Calculated properties

| formula | space group | case | functional | remark | result |
|---|---|---|---|---|---|
| monoclinic Ga2O3 | - | Mo incorporated on the Ga sublattice, on the Ga site with 4 O neighbours at a mean 1.84 Å, net spin 0 μB at charge +3 and 1 μB at charge +2, in a metastable form at charge +2 | DD-r²SCAN + one-dimensional multiphonon theory with HSE06 coupling | other routes probably dominate; such values missed their lab check badly, and real capture can be far faster | direct MPE electron capture cross section at 300 K (initial charge +3) 5.9e-22 cm² |
| MFM capacitor at V = 0 (film: Pca21 HfO2 (001), both electrodes: IrO2 (100) with O termination) | - | 8 cation planes thick, rutile IrO2 strained to fit the film, abrupt single-domain model, polarization counted from cubic fluorite, polarized from bottom to top, with one O moved from the film's outermost layer into the electrode at the top interface, one per 79 Å², neutral cell | r²SCAN+rVV10 | not checked against measurements; the electrode is strained by up to 5.1%; the film became distorted at an interface | d(vacancy–nearest O) after relaxation 2.39 angstrom; d(vacancy–nearest Ir) after relaxation 1.53 angstrom; d(vacancy–nearest Hf) after relaxation 1.52 angstrom; distance from the moved O to the nearest O (after relaxation) 1.42 Å; optimized distance between the moved O and the nearest Ir atom 1.87 angstrom |
| 4H-CSi | P6_3mc, No. 186 | Ru incorporated on the Si sublattice, 4H polytype, charge -1, spin 1/2, on the hexagonal site of Si, about Cs symmetry, nucleus: Ru with 4 C at 2.00 to 2.07 Å, part of the defect and with the most spin | PBEsol on HSE06 geometries | not checked against measurements | quadrupolar coupling constant of ruthenium-101 -188 MHz |
| gas-phase dissociation BMe2(OCH2CF3) → BMe2 + OCH2CF3 | - | - | CCSD(T)//ωB97X-D3(BJ) | not checked against measurements | bond strength (BDE, 0 K) 5.99 eV |
| the reaction Hf(CH3O)* → Hf* + CH3O* on Hf/N-terminated HfN(100) | - | - | RPBE//rev-vdW-DF2 | - | ETS − EIS, with the adsorbed reactant as initial state 1.29 eV |
| amorphous phase of In-Ga-Zn-O with 1:4:1 cation stoichiometry | - | O atom (bonded to 1 In and 2 Ga; 3.48 Å from the defect) at an O vacancy holding one H (charge +1; as H on metal; the missing O was bonded to 1 In and 2 Ga; nearest metals Ga at 2.0 Å, In at 2.1 Å, Ga at 2.2 Å, Ga at 3.1 Å and In at 3.6 Å) | LAK on r²SCAN geometries | such values missed their lab check; a learned potential made the glass | NQCC C_Q for ¹⁷O 4.87 MHz |
| β-Si3N4(0001) with 6.0 NH2 and 6.0 NH per nm², then modified (NH2 replaced by Br: 0.7 per nm²) | - | recoil ejection of Br from the surface, kick along the outward normal to the Br atom, which has 1 Br-Si bond to the surface and lies 0.28 Å below the highest atom, 1.50 nm² cell at 0 K, one trajectory after a recoil of 6.064 eV | r²SCAN molecular dynamics | - | F_restoring on Br at t = 14.8 fs 1.79 eV/Å; F_restoring on Br at t = 28.3 fs 1.64 eV/Å; F_restoring on Br at t = 44.8 fs 1.20 eV/Å; F_restoring on Br at t = 61.3 fs 0.79 eV/Å; F_restoring on Br at t = 79.3 fs 0.56 eV/Å |
| a-InGaO (In:Ga = 1:1) | - | In atom (with a share of the trapped electrons; neighbours O at 2.11, 2.12, 2.25 and 2.26 Å; nearest metal Ga at 2.67 Å; 3.15 Å from the defect) at interstitial H (charge -1; as a hydroxyl; nearest metals Ga at 2.3 Å, Ga at 2.5 Å, In at 2.5 Å, In at 3.2 Å and In at 3.2 Å) | HSE06 on r²SCAN geometries | such values missed their lab check, which had only other elements; a learned potential made the glass; metals trap two of the electrons, and in HSE06 such forms are almost never as stable as charge +1; includes a lasting rearrangement of the glass | ¹¹⁵In NQCC (C_Q) 356 MHz; EFG asymmetry parameter η 0.30 |
| subsurface interstitial F under the Al/Co-terminated CoAl(110) surface | - | the most weakly bound atom of an adsorbed layer of 10.3 F atoms/nm² (7 per cell), with the others left on the surface, most stable site 2.15 to 4.3 Å deep | rev-vdW-DF2 | - | signed vertical distance of F above the clean slab's top atoms -2.31 angstrom; nearest F–Co separation 1.91 angstrom; nearest F–Al separation 1.93 angstrom; distance between F and its nearest F neighbour in the adsorbed layer 4.20 angstrom; F Bader charge -0.99 e |
| fivefold site of ScF3(100) | - | ligand transfer F* + GaCl3 → Cl* + GaFCl2, which hands Cl to a top Sc atom (originally bonded to 5 F), 1.62 nm² cell | ωB97M-V//r²SCAN+rVV10 | not checked against measurements | E(most strongly bound state found) − E(separated reactants) -2.63 eV; ΔE_reaction, most strongly bound state found to noninteracting products 2.98 eV |
| monoclinic O2Zr | P2_1/c, No. 14 | C incorporated on the O sublattice next to Sr incorporated on the Zr sublattice, charge +1, spin 1/2, on the O site with 3 Zr at a mean 2.09 Å, about C1 symmetry, nucleus: C with 2 O at 1.35 to 1.44 Å, 3 Zr at 2.43 to 2.77 Å and 1 Sr at 2.54 Å, part of the defect and with the most spin | hybrid DFT (HSE06) | this charge is never the stable one | principal ¹³C hyperfine coupling constant of smallest magnitude 41.7 MHz; middle principal component of the carbon-13 HFC tensor (ordered by magnitude) 45.6 MHz; largest-magnitude principal value of the ¹³C hyperfine tensor 219 MHz; core contribution to A_iso(¹³C) -64.7 MHz |
| P substituting for Ni at the coincidence interface of Pnma NiSi(010) with two sheets of graphene | - | one solute atom per 1.13 nm², matched at 4:21 surface cells, rotated by 12.6°, graphene strained by 2.4% and 1% | RPBE+D4 | not checked against measurements; an idealized interface, with no sites tried inside the graphene | solute binding energy at the most stable site relative to a substitutional site in bulk NiSi, negative if bound -2.87 eV |
| wurtzite GaN with Zn on 8.33% of the cation sites and Ti on 8.33% of the cation sites | - | (0001) film at -2% biaxial strain, one quasi-random Ga40Zn4Ti4N48 cell, uniform polarization reversal through the layered hexagonal structure | DFT (r2SCAN) | not checked against measurements | energy barrier for polarization reversal 566.7 meV per formula unit; relative energy of the reversed state (initial state = 0, dopants not redistributed) 2.2 meV per formula unit; spontaneous polarization Ps (half the switched charge along c) 139.6 μC/cm² |
| dried amorphous SiO2, with strained, exposed Si and 1.4 free OH per nm² | - | reaction O-H* + Si2Cl6 → O-Si(SiCl3)Cl2* + HCl (first ligand exchange; SiCl3 = trichlorosilyl), 1.45 nm² cell | HSE06-D3(BJ)//r²SCAN+rVV10 with a CCSD(T) cluster correction | not checked against measurements; may bind too strongly, as part of the slab is held; one patch of a glass that a learned potential made | reactant Ead (negative for exothermic adsorption) -0.93 eV |
| ordered Hf0.5Zr0.5O2 | Pc, No. 7 | Ta incorporated on the Hf sublattice, net spin 0 μB at charge -3 and 1 μB at charge -4 | HISS | the carrier changes its orbital on the way; from an extrapolated curve; such barriers missed their lab check, and real ones can be far lower | classical barrier to electron trapping by the defect in charge state -3, from configuration-coordinate curves 0.14 eV |
| hydroxylated anatase TiO2(001) surface (4.7 terminal OH/nm²) | - | C atom (bonded to 3 H and O; one of 3 alike) of intact adsorbed Si(nPr)(OMe)3, coverage 0.78 per nm² | HSE06 ΔSCF on r²SCAN+rVV10 geometries | not checked against measurements; the real surface's full reconstruction is left out | core-level C 1s binding-energy shift (relative to C bonded to 3 H and O in gaseous Si(nPr)(OMe)3, a mean over 3 such atoms) -0.16 eV |
| bare TiN(100) facet | - | reaction N2H4 → NHNH2* + H* (dissociative adsorption), 1.16 nm² cell | transition-state theory on RPBE//r²SCAN+rVV10 | r2SCAN+rVV10 missed its lab check on barriers; its electronic state is in doubt | lg(r/s⁻¹) per free surface site, gas → TS, 1 Torr, 300 °C -3.1; lg(r/s⁻¹) per free surface site, gas → TS, 1 Torr, 400 °C -2.4; log10 of the rate constant in s⁻¹ from the adsorbed state at 100 °C 4.1; log10 of the rate constant in s⁻¹ from the adsorbed state at 200 °C 5.9; log10 of the rate constant in s⁻¹ from the adsorbed state at 300 °C 7.0; log10 of the rate constant in s⁻¹ from the adsorbed state at 400 °C 7.8 |
| thermal ALD, film: CoSi2, starting surface: CoSi2(110), mixed Co/Si termination, pulse sequence: Co2(CO)8, Si2H6 | - | doses: 10 Pa for 2 s then 100 Pa for 10 s, with 5 s purges | a mean-field microkinetic model on r²SCAN+rVV10//rev-vdW-DF2 (worse than guessing on published processes) | this model missed its lab check; growth from the precursor alone may be false; the model has no sink for the precursor's carbon, so any that stays limits growth; self-limited growth, with solid SiC favoured; the amount may depend on the film's assumed reach | net Co loading per cycle at T = 100 °C 28 atoms/nm²; net Si loading per cycle at T = 100 °C 56 atoms/nm² |
| Re ad-cluster of 6 atoms on Cu(100) | - | lowest form found, unreacted with the surface | RPBE | the same calculation in r2SCAN+rVV10 missed its lab check | energy per atom to break the cluster up completely into isolated adatoms on the surface 2.36 eV; single-atom removal energy, referenced to an isolated adatom on the surface 2.48 eV; E_form per atom (vs. bulk metal) 2.00 eV; average binding energy per atom of the supported cluster, free-atom reference (positive = bound) 5.05 eV; dissociation energy into adsorbed 4-atom and 2-atom clusters 2.36 eV; dissociation energy into adsorbed 3-atom and 3-atom clusters 4.42 eV |
| wurtzite GaN | - | Zn incorporated on the Ga sublattice next to a vacancy on the Ga sublattice, net spin 1 μB at charge +1 and 0 μB at charge 0 | DD-r²SCAN | the same atoms are lower as another defect | generalised configuration coordinate offset ΔQ between the +1 and 0 charge states 1.86 amu^½ Å; max. atomic displacement, +1/0 0.13 angstrom |
| gas-phase dissociative ionization e⁻ + AsH(NEtMe)2 → AsH(NEtMe) + NEtMe⁺ (rearranged) + 2 e⁻ | - | - | CCSD(T)//ωB97X-D3(BJ) | not checked against measurements | minimum energy thermochemically required for the reaction at 0 K 7.58 eV |
| complex formation equilibrium C3H4N2 + [Cd(C3H4N2)(H2O)5]²⁺ ⇌ [Cd(C3H4N2)2(H2O)4]²⁺ + H2O in aqueous medium | - | ligand, in any protonation state: imidazole | r²SCAN-D4/SMD//B3LYP-D4 with no outer waters | the same calculation in ωB97M-V/SMD missed its lab check; the method's mean absolute error on like measurements is 10.1 log units | log10 of the complex formation constant at 25 °C 2.4 |
| gas-phase dissociation MnCp(C2H4)(CO)2⁺ → MnCp(CO)2⁺ + C2H4 | - | - | ωB97M-V//ωB97X-D3(BJ) | not checked against measurements; the double hybrid and the other functionals disagree; a ground state's spin is unsure | 0 K dissociation energy 0.96 eV |
| aqueous reaction S(O)2(OH)(OOH) + H16O2Si10 (SMILES O[Si]1(O)[SiH]2[SiH2][SiH]3[SiH2][SiH]([SiH2]2)[SiH2][SiH]1[SiH2]3) → H2SO4 + H16O3Si10 (SMILES O[Si]1(O)O[SiH]2[SiH2][SiH]3[SiH2][SiH]([SiH2]2)[SiH2][SiH]1[SiH2]3) | - | undissociated molecules at 1 mol/L in pure water, no explicit solvent | PBE0-D3(BJ)/SMD//B3LYP-D4 | checked against only a few measurements | Gibbs free energy change for the reaction at 25 °C -513.3 kJ mol⁻¹ |
| outward migration of fluorine at the Si-terminated (112) face of tetragonal MoSi2 | - | the most weakly bound atom of an adsorbed layer of 4.8 F atoms/nm² (4 per cell), with the others left on the surface, from its most stable site up to 2.15 Å deep to that on the surface | BEEF-vdW on rescaled rev-vdW-DF2 geometries | not checked against measurements; a host atom moved far off its site; the highest saddle may be that of a move along the surface; the saddle leads to a state with a displaced host atom | overall activation energy (no ZPE) 1.03 eV |
| RuO4(ads) → RuO3(ads) + O(ads) on Ru(0001) at a CH3 precoverage of 5.9 nm⁻² | - | 1.02 nm² cell | r²SCAN+rVV10//rev-vdW-DF2 | the same calculation in rev-vdW-DF2 missed its lab check on clean surfaces' barriers; the clean surface's value is doubtful | ETS(covered) − ETS(clean), both relative to the gas phase 1.06 eV |
| Al3Nb | I4/mmm, No. 139 | Sc solute, rich limits set by the pure elements or spontaneous vacancies, ignoring other compounds | optB86b-vdW on r²SCAN geometries | the same calculation in r2SCAN missed its lab check | activation energy for Al-vacancy-mediated diffusion at equilibrium under Nb-rich conditions, referenced to the most stable site 2.76 eV; equilibrium activation energy for diffusion by the Al vacancy mechanism, relative to its most stable site (Al-rich limit) 5.10 eV |
| α-Ga2O3 (R-3c) with Hf on 3.12% of the Ga sites (1.3×10²¹ cm⁻³) | - | periodic array of neutral dopants, at the undoped r2SCAN lattice, no spin-orbit coupling | DFT (r2SCAN) | not checked against measurements | Fermi velocity relative to that of the undoped band, corrected for supercell zone folding 0.98; Bloch spectral weight of the unfolded band at the Fermi level EF 97 %; projection of the band onto Hf atoms at the Fermi surface 1.0 %; projected weight of the undoped band on the atom to be replaced, at the Fermi surface 1.6 % |
| Cl-covered Ge(001)-2×1 | - | reaction Ge2H6(g) + Cl* → GeH3* + GeH3Cl(g) (exchange with a surface group; the two bonds swap partners) at a surface Ge atom, 2.56 nm² cell | r²SCAN+rVV10 | - | change in zero-point energy on adsorption, before reaction 0.02 eV; zero-point energy correction to the reaction energy from the separated reactants to the separated products 0.02 eV |
| monoclinic-phase (P21/c) Hf0.5Zr0.5O2 (001) capacitor with shorted O-terminated RuO2(100) top and bottom electrodes | - | 8 cation planes thick, ordered alloy, clamped to the polar phase's lattice, twofold axis a along the polar phase's long axis, rutile RuO2 strained to fit the film, abrupt single-domain model | r²SCAN+rVV10 | not checked against measurements | electrode ε2 (lower principal value, matched to film, tensile +) -4.0 %; maximum principal strain of the electrode matched to the film (tensile positive) -1.3 % |
| aqueous scission of the scandium–oxygen bond in ScCl2(H2O)-OSc(OH)2(H2O) (a molecular model for Sc2O3) by HF in the presence of H3O⁺ | - | 3 further explicit waters, etchant at 1 mol/L, its parts already together, a path on which the metal first binds the new group | r²SCAN-D4/SMD//B3LYP-D4 | this method missed its lab check; includes the metal's uptake of water; the metal may hold too few waters; forms with a further bridge, which can be much lower, were left out | Gibbs free energy of the reactant complex relative to the separated reactants at 25 °C -158.1 kJ mol⁻¹; Gibbs free energy of the first transition state (Sc-F bond formation) relative to the separated reactants at 25 °C -130.3 kJ mol⁻¹; Gibbs free energy change from the separated reactants to the bond-intact intermediate bearing a new non-water ligand on the metal center at 25 °C -181.0 kJ mol⁻¹; G(TS2) − G(separated reactants) for the Sc–O bond-breaking step at 25 °C -139.2 kJ mol⁻¹; ΔG(separated reactants → product complex) at 25 °C -174.6 kJ mol⁻¹ |
| monoclinic HfO2 | - | vacancy on the Hf sublattice next to the H interstitial, net spin 1 μB at charge -2 and 0 μB at charge -3 | HISS | one charge is never the lowest (negative U); such values missed their lab check | vertical transition energy for radiative electron capture, initial charge state -2 2.63 eV; vertical photoionisation energy for electron release from charge state -3 5.96 eV |